formula	space group	case	theory	remark	result
bare Mo(110) versus amorphous SiO2 with 4.1 OH per nm²	-	initial uptake of Mo(C6H6)2 after the inhibitor aniline (100 Pa; a layer with a one-molecule gap in each cell wherever it stays), precursor at 10 Pa	transition-state theory on optB88-vdW//r2SCAN+rVV10 (no better than guessing on published processes)	r2SCAN+rVV10 missed its lab check on sticking probabilities; first steps on ideal surfaces, not a film's selectivity; one patch of a glass that a learned potential made; the limits are for a further step that takes 1 s or no time; the slab has a lower form; this approach missed its lab check on selectivity; uptake on SiO2 may be too low	lower limit of log10 of the uptake rate on Mo(110) over that on SiO2 (150 °C) 0.0; lower limit of log10 of the uptake rate on Mo(110) over that on SiO2 (250 °C) 0.5; lower limit of log10 of the uptake rate on Mo(110) over that on SiO2 (350 °C) 1.0; upper limit of log10 of the uptake rate on Mo(110) over that on SiO2 (150 °C) 3.4; upper limit of log10 of the uptake rate on Mo(110) over that on SiO2 (250 °C) 6.2; upper limit of log10 of the uptake rate on Mo(110) over that on SiO2 (350 °C) 8.1
wurtzite AlN doped with Hf (18.8% of cation sites), charge-compensated by cation vacancies (6.25% of cation sites)	-	zero stress, single Al36Hf9N48 SQS, monodomain state	r2SCAN+rVV10	this method missed its lab check	piezoelectric constant d33 18.1 pm/V; piezoelectric constant d31 -5.6 pm/V; piezoelectric constant d15 -3.2 pm/V; piezoelectric constant d33,f of a clamped film (along c) 12.62 pm/V
bixbyite In2O3	Ia-3	vacancy of In, charge +1, spin 1, on the In site with 6 O at a mean 2.19 Å, about C1 symmetry, nucleus: O with 3 In at 2.07 to 2.13 Å, 2.98 Å from the atom with the most spin	r2SCAN on HSE06 geometries	a lower, rearranged state exists; the state is in doubt; in a test radical the isotropic part was over 25% off the all-electron value	isotropic ¹⁷O hyperfine coupling a -7.03 MHz; axial ¹⁷O hyperfine coupling b (A∥ = a + 2b) -6.91 MHz
pseudomorphic Pd/Pt(111)	-	-	r2SCAN+rVV10	this method missed its lab check on wetting; the slab's magnetism may be an artefact	binding energy per atom of the first monolayer against free atoms (positive if bound) 4.51 eV; energy per atom to bury the first monolayer under the substrate's top layer -0.08 eV